First-principles data

When the (31-40) surface of CsMo3Se3 in P63/m is calculated with r2SCAN+rVV10, the surface energy is 0.3 J/m².
When K3 O4 Pt1 in P4/mmm is calculated with r2SCAN, the volume is 18 Å³ per atom.
We ran r2SCAN+U on CuCo7(TeO4)(SO4)7 in P1 and found that its volume is 11 Å³ per atom.
We ran r2SCAN on the (001) surface of Ba2 O9 Sr3 in C2 (remark: perhaps lowered by a distortion) and found that its surface energy is 0.5 J/m².